Simulation summary

crystal  system  method  result  experiment
B2 AlCo  -  WC  enthalpy of formation -0.62 eV/atom  formation enthalpy = -110 kJ/mol
2H-Ge  -2.4% biaxial strain parallel to (10-10), zero out-of-plane strain  GFN1-xTB (tight binding)  theoretical E_g 0.00 eV  -